DFT results

trigonal CoI₂ (cobalt(II) iodide) (No. 164), at p = 0.5 GPa by DFT-LDA => total magnetic moment per atom 0.3 μB/atom
rhombohedral MgZn₄S₅ (No. 160), +2% isotropic strain within the (0001) plane by GGA-PBE => m_h* (harmonic average over directions) 0.476 m₀
rhombohedral ZrGeSi₄N₈ (No. 160), +2% (112̄0) biaxial strain, out-of-plane dimension fixed by GGA-PBE => E_strained − E_unstrained 11.39 meV atom⁻¹, average in-plane stress (tensile positive) 8.896 GPa
Co8GeSi7 (Cm) by GGA-PBEsol => V/N 11 Å³ per atom